First-principles data

crystal, space group, case, theory, result
Sc3Pd2Cu, P-3m1, "(10-10) surface, 4.0 Å film", r2SCAN+SOC, N(E) within ~0.2 eV of EF 0.899 states/eV per atom
YGeS, P4/nmm, -, LDA, N(E) within ~0.2 eV of EF 0.342 states/eV per atom
Pt3Ag5, P4/mmm, -, PBEsol, N(E) within ~0.2 eV of EF 0.741 states/eV per atom; shear modulus (VRH average) 45.29 GPa; Hill-averaged Young's modulus 124.3 GPa; elastic constant C11 255.5 GPa; elastic constant C12 100.9 GPa; elastic constant C13 137.8 GPa
Y6GeTe3Se2, C2/m, "(010)-oriented surface, 18.6 Å film", HSE06, N(E) within ~0.2 eV of EF 0.419 states/eV per atom
VB3, R-3m, "(11-20)-oriented surface, 4.4 Å film", LDA, N(E) within ~0.2 eV of EF 0.350 states/eV per atom
Ti3Ta2Ru4Co, P4mm, "(110)-oriented surface, 4.3 Å film", HISS, N(E) within ~0.2 eV of EF 0.641 states/eV per atom
Cu2RhSe4, P2/m, "(001) surface, 17.1 Å film", r²SCAN, N(E) within ~0.2 eV of EF 0.400 states/eV per atom
U2SbN2, P-3m1, -, HSE06, N(E) within ~0.2 eV of EF 0.363 states/eV per atom; spin polarisation in the vicinity of the Fermi level 76.22 %; highest spin moment of any atom 1.338 Bohr magnetons
TaSn2, P6_422, "(0001)-oriented surface, 9.8 Å film", HSEsol+SOC, N(E) within ~0.2 eV of EF 0.598 states/eV per atom
Ru2PtGa3, P4/mmm, "(110)-oriented surface, 8.6 Å film", PBEsol, N(E) within ~0.2 eV of EF 0.761 states/eV per atom
Rb3O4F, I4/mmm, "(100)-oriented surface, 6.1 Å film", HSEsol, N(E) within ~0.2 eV of EF 0.504 states/eV per atom
Hf2Ni2Zn3, C2/m, "(100)-oriented surface, 8.2 Å film", PBEsol, N(E) within ~0.2 eV of EF 0.786 states/eV per atom